## rearranged form of amorphous SiO2 with F, recoil ejection of O from the surface, PKA: O with 2 O–Si bonds to the surface, depth from topmost atom: 0.80 Å, direction: outward normal, cell: 1.45 nm², temperature: 0 K
r²SCAN+rVV10 on r²SCAN geometries results
remark: not checked against measurements; a learned potential made the glass
frozen-geometry removal energy E_rem of neutral O: 9.51 eV

## bare tungsten(110), reaction MoOCl4 → MoOCl3* + Cl* at a full inhibitor layer of butanethiol (bound by BuSH → C4H9* + S* + ½ H2; 2.7 per nm²), less one molecule per cell,, 1.48 nm² slab cell, gas phase at 10 Pa
transition-state theory on r²SCAN+rVV10 results
remark: not checked against measurements; with estimated vibrations
Arrhenius activation energy for reaction from the adsorbed state (400 °C): 0.15 eV
lg(A/s⁻¹) for the forward reaction of the adsorbed reactant, T = 400 °C: 13.2
log10 of the surface reaction rate constant relative to the adsorbed state, k in s⁻¹, T = 400 °C: 12.1
log10 of the forward rate per site in s⁻¹ at 400 °C, ignoring the reverse reaction: 4.1

## InGaZnO₄ quenched into the amorphous state at 270 K ps⁻¹, hydroxyl's H at interstitial H (charge -1; with two electrons trapped on metals)
LAK on r²SCAN geometries results
remark: such values missed their lab check, which had only other elements; a learned potential made the glass; some sites may ionize in a larger cell; some sites aren't minima in HSE06; most sites include a lasting rearrangement of the glass; most sites are probably less stable than at charge +1
magnitude of the ²H NQCC C_Q, 5-site average for O–H groups bound through O to 2 In and 1 Zn: 0.232 MHz
magnitude of the ²H NQCC C_Q, 3-site average for O–H groups bound through O to 1 In and 1 Ga: 0.284 MHz
size of the quadrupole coupling C_Q of ²H (mean over the 4 sites where its O is bonded to 1 In, 1 Ga and 1 Zn): 0.255 MHz
magnitude of the ²H NQCC C_Q, 4-site average for O–H groups bound through O to 1 In and 2 Zn: 0.264 MHz

## β-Si3N4(0001) with 6.0 NH2 and 6.0 NH per nm², etch step (*N)2(*NH)Si(OCH3) + HF(g) + H2O(g) → (*N)2(*NH)SiF + CH3OH(g) + H2O(g) (HF replacing OCH3, with H2O as the proton's relay), 1.50 nm² cell
HSE06-D3(BJ)//r²SCAN+rVV10 with a ωB97M-V cluster correction results
remark: r2SCAN+rVV10 missed its lab check on barriers; a lower path may exist
energy barrier from the adsorbed reactants to the transition state: 1.71 eV
TS energy relative to isolated reactants: 0.51 eV
activation energy of the reverse reaction starting from the adsorbed products: 1.81 eV

## CH₃OH* on Mo(321)
rev-vdW-DF2 results
ZPE change on adsorption: 0.04 eV
net QTAIM charge on the adsorbate: -0.05 e
ΔΦ upon adsorption (1 adsorbate per 1.11 nm²): -0.77 eV
harmonic ν_max of the adsorbate: 3150 cm⁻¹

## a-HfO₂ (6.7 OH/nm²), Cl atom (bonded to Zr) of intact adsorbed ZrCl4, θ = 0.84 nm⁻²
r²SCAN ΔSCF on r²SCAN+rVV10 geometries results
remark: not checked against measurements; one small patch, and a learned potential made the glass; a bond of the surface opens
E_B(Cl 2p3/2) − E_B(Cl 2p3/2, Cl bonded to Zr in ZrCl₄ gas): -3.06 eV
initial-state part of BE(Cl 2p3/2) − BE(2p3/2 of Zr-bonded Cl in ZrCl₄ gas): -2.05 eV
electronic relaxation part of the chlorine 2p3/2 XPS shift, referenced to Cl attached to Zr in ZrCl₄ vapour: -1.01 eV

## a free-standing (010) film of 7 cation layers cut from θ (C2/m) Al2O3, indexed on a 11.8 × 2.9 × 5.6 Å cell, bare
r²SCAN+rVV10 results
remark: not checked against measurements; it may have no barrier to the lower form; only metastable
average bond distance in metal layer 1 counting inward from the surface (mean of top and bottom): 1.745 Å
average bond distance in metal layer 2 counting inward from the surface (mean of top and bottom): 1.797 Å
average bond distance in metal layer 3 counting inward from the surface (mean of top and bottom): 1.852 Å
average bond distance in metal layer 4 counting inward from the surface (mean of top and bottom): 1.851 Å

## an extra Cu atom in amorphous Ta2O5, mean over cells' lowest sites
r²SCAN results
remark: not checked against measurements; a learned potential made the glass
ε(+/2+) − E_v: 1.89 eV

## O(2×2)/Ru(0001) surface with hcp-site O at 1/4 ML coverage, C atom (in C6H18N3Ti; bonded to 3 H and N; one of 6 alike) of the adsorbed product of the step Ti(NMe2)4 → Ti(NMe2)3* + NMe2*, θ = 0.99 nm⁻²
PBEsol ΔSCF on r²SCAN+rVV10 geometries results
remark: its lab check passed, but had no case like this; the product may have lower forms; the hole is probably overscreened in this small cell; a charge-transfer final state, so the main line may lie higher
C 1s core-electron binding energy (CEBE) from E_F on a scale anchored to one measured line: 285.96 eV

## breakdown of CNH₂ already adsorbed on Al-terminated Al₃Ta(110) into NH₂* and adsorbed C
harmonic transition-state theory on optB88-vdW//rev-vdW-DF2 results
remark: the same calculation in rev-vdW-DF2 missed its lab check on barriers; a lower minimum than the products' lies just after the saddle
log10 of the reverse reaction rate per site in s⁻¹ at unit coverages and 300 °C: 0.5

## a-In–Ga–Zn–O with cation ratio In:Ga:Zn = 10:1:1, O atom (neighbours In at 2.17 Å (which has 4 O), In at 2.18 Å (6 O), In at 2.21 Å (6 O), In at 2.39 Å (6 O); 3.0 Å from the defect) at an O vacancy (charge +1; the missing O was bonded to 3 In; nearest metals In at 2.0 Å, In at 2.2 Å, In at 2.3 Å, In at 3.1 Å and In at 3.6 Å)
r²SCAN results
remark: a learned potential made the glass; it may ionize in a larger cell; this form is never the stable one in HSE06
integrated s spin density within the atom's PAW sphere: 0.005 electrons
α minus β p-electron population in the atom's PAW sphere: 0.037 electrons

## gas-phase reaction HfBr4 + H2O → HfBr3(OH) + HBr
r²SCAN-D4//PBE0-D3(BJ) results
remark: not checked against measurements
enthalpy of reaction at 298 K: 9.9 kJ/mol